| Crystal | System | Theory | Remark | Result |
|---|---|---|---|---|
| unsupported 6-cation-layer (001) slab cleaved from ferroelectric o-Hf0.5Zr0.5O2 (Pca21) | polar axis along c, alternating Hf/Zr layers, 3 OH⁻ added to the positive face and 3 H⁺ to the negative face per 1×2 cell (53 Å²) | HSE06 on r2SCAN+rVV10 geometries | not checked against measurements; includes the effect of the field from its faces' net charge; rough, as the bare film leaves this phase | energy change from the bare film (per pair of charges put on the faces, taking up H2O, negative if favorable) -1.435 eV |
| an O vacancy in amorphous Ga-Zn oxide (Ga:Zn = 2:1) | - | DD-PBE0 | a learned potential made the glass; not checked against measurements | standard deviation over sites of the transition level (+2/0) 0.31 eV; standard deviation over sites of the transition level (+2/0, after any downhill hop at each charge) 0.36 eV; standard deviation over sites of the transition level (+2/0, with both charges kept at one site) 0.30 eV |
| vacancy-compensated Sr-doped HfO2 (monoclinic, P21/c) with 3.12% Sr on cation sites and 1.56% vacancies on O sites | coherent with the (111) plane of the polar phase at +3% biaxial strain, in its own most stable orientation, one SQS supercell (Hf31SrO63) | r2SCAN+rVV10 | not checked against measurements | shortest edge of the pseudocubic cell 4.970 Å; middle edge of the pseudocubic cell 5.144 Å; longest edge of the pseudocubic cell 5.327 Å |
| adsorbed cyclo[C(C(CH2)(CH3))CHCHC(CH3)(O)CHCH] on the Ru(10-11) surface | - | optB88-vdW//rev-vdW-DF2 | the same calculation in rev-vdW-DF2 missed its lab check | formation energy (against CH4(g), H2O(g) and H2(g)) 6.56 eV |
| Ia-3 In2O3 containing 1.9×10²¹ W atoms/cm³ in place of 6.25% of the In atoms | ordered array of neutral impurities, 6 nearest-neighbor O, pure host's r2SCAN lattice, local symmetry 2, spin-orbit coupling neglected | HSE06 on r2SCAN geometries | not checked against measurements; another form is close in energy, and other methods may prefer it | shift on doping of the lowest level into which the valence band edge splits (majority spin) -0.184 eV; spectral weight of the lowest level into which the valence band edge splits (majority spin) 41 %; shift on doping of the second-lowest level into which the valence band edge splits (majority spin) -0.083 eV; spectral weight of the second-lowest level into which the valence band edge splits (majority spin) 45 % |
| CCCCC/γ-TiAl(110) (Al-terminated) | - | rev-vdW-DF2 | this method missed its lab check | formation energy (against CH4(g) and H2(g)) 6.32 eV |
| one Sn atom on free-standing monolayer h-BN with a single B vacancy whose 3 rim atoms are replaced by O | at the highest point of the minimum-energy path through the sheet | r2SCAN+rVV10 | - | deformation energy of the sheet 9.53 eV |
| 2H-MoS2 | point defect Ca_{Mo} | r2SCAN+rVV10 | this charge state isn't settled | Bader charge of the Ca atom (defect charge -1) 1.31 e; Bader charge of the Ca atom (defect charge -2) 1.29 e |
| wurtzite AlN with an Y cation site fraction of 25% and every dopant column along c fully occupied | unstrained single-domain Al36Y12N48 supercell | HSE06 hybrid DFT | not checked against measurements | piezoelectric constant e33 1.86 C/m²; piezoelectric constant e31 -0.69 C/m²; piezoelectric constant e15 -0.41 C/m²; piezoelectric constant e31,f of a clamped film -1.41 C/m² |
| OH/H-terminated Ge(100)-(2×1) (one of each per dimer, all OH on the same side of the dimer row) | band of the skeletal bend at Mo bonded to Cl and three O (mixed with the skeletal bend at Ge bonded to three Ge and O; the lower in wavenumber of 2 such; one mode per cell) at the reacting site after the step O-H* + MoO2Cl2 → O-MoO2Cl* + HCl, cell covering 1.3 square nanometres | r2SCAN+rVV10 | the product may have lower forms | harmonic wavenumber 307 cm-1; harmonic wavenumber with D in place of H 307 cm-1 |
| polycrystalline bcc W interconnect line with a 1 nm nonconducting liner | trench aspect ratio (depth:width) of 2, 295 K, walls fully diffuse, grain size = linewidth | LAK + a Boltzmann-Landauer line model | not checked against measurements; some of the line model's inputs missed their lab checks | resistance per length (8 nm wide trench) 5400 Ω/μm; resistance per length (10 nm wide trench) 2510 Ω/μm; resistance per length (15 nm wide trench) 685 Ω/μm; resistance per length (20 nm wide trench) 289 Ω/μm; resistance per length (50 nm wide trench) 23.7 Ω/μm; resistance per length (12 nm wide trench) 1380 Ω/μm |
| clean c-TaN(100) with a distorted structure | N atom (bonded to 2 H, and to 2 Ta of the surface) of intact adsorbed NH2, adsorbed at an areal density of 0.65/nm² | r2SCAN ΔSCF on r2SCAN+rVV10 geometries | its lab check passed, but had no case like this; the thin slab distorts; the surface is metastable, as it has a lower form; the slab is probably too thin, so it may be 0.4 eV off | core-level N 1s binding energy (from the Fermi level, calibrated to one measured line) 398.60 eV; core-level N 1s binding-energy shift (relative to the substrate's own line) 0.18 eV; initial-state part of the N 1s shift (relative to the substrate's own line) -1.16 eV; final-state (screening) part of the N 1s shift (relative to the substrate's own line) 1.34 eV |